low-density amorphous InGaZnO4 (5.53 g/cm³), O atom (bonded to 3 In; 3.17 Å from the defect) at an O vacancy holding one H (charge -1; as H on metal; the missing O was bonded to 2 In and 1 Zn; nearest metals Zn at 1.7 Å, In at 1.7 Å, In at 2.3 Å, Zn at 3.2 Å and In at 3.3 Å) by r²SCAN (remark: not checked against measurements; a learned potential made the glass; metals trap two of the electrons, and in HSE06 such forms are almost never as stable as charge +1; without the cell's charged background, about 0.2 eV higher per unit of positive charge; with the core hole its sign may differ) => initial-state O 1s binding-energy shift (relative to its element's mean in the defect-free film) -0.82 eV, initial-state O 1s binding-energy shift (relative to the same atom without the defect) -0.23 eV